Simulation summary

LaRh(001)/lanthanum borate (011) interface / r2SCAN+rVV10 / shortest distance across the interface 2.16 Å / dipole-induced potential shift at the interface 1.95 eV
Fm-3m Pt(110) on F-43m ZnSe(110) / r2SCAN+rVV10 with HSE06 band edges (remark: this method failed a lab check: a barrier's change between two metals on one substrate) / n-type Schottky barrier 1.22 eV / p-type Schottky barrier 1.12 eV [experiment: Pt on ZnSe: Schottky barrier for electrons = 1.4 eV (300 K, n-type; average where reported values spread)]